ordered Sn0.75Ge0.25 in Pmn21, no. 31, temperature: 300, bands: hse06, doping: 20; Boltzmann transport at a constant relaxation time (r2SCAN's bands fitted to HSE06's, with spin-orbit coupling); Seebeck coefficient with 10²⁰ holes per cm³ at 300 K from the bands alone 57 μV/K; conductivity mass with 10²⁰ holes per cm³ at 300 K 0.29 mₑ; complexity factor with 10²⁰ holes per cm³ at 300 K 1.7; peak power factor with holes at 300 K for 10 fs 3.2 μW/(cm K²); peak power factor with holes at 300 K for 10 fs along the best axis 4.8 μW/(cm K²); ratio of the best axis's peak power factor with holes at 300 K to the worst axis's at that doping 2.3